First-principles data

- 0.5 ML O(3-fold hollow)/Mo(110)-(2×1), surface Mo atom (bonded to O and 10 Mo, and to Cl of the adsorbate; 1.1 Å below the adsorbate-free surface's top heavy atom; one of 2 alike) beside reacted SiHCl3 (split into Cl2HSi (on O) and Cl (on Mo)), coverage 0.89 per nm²: r2SCAN on r2SCAN+rVV10 geometries (remark: other products may be lower) Bader charge of Mo (ground state) 0.49 e, Bader charge of Mo (with the core hole, counting its charge) 0.04 e, range of the initial-state Mo 3d5/2 shifts over the like atoms (highest less lowest) 0.06 eV